Cl at an Al site of the [1$\bar{1}$0] Σ9 (221) symmetric tilt grain boundary in RuAl with the CsCl structure, solute on the roomiest Al site, 0.80 nm² of boundary per solute atom by r²SCAN (remark: not checked against measurements) → segregation energy relative to a substitutional site in bulk RuAl (negative = favorable segregation) -1.19 eV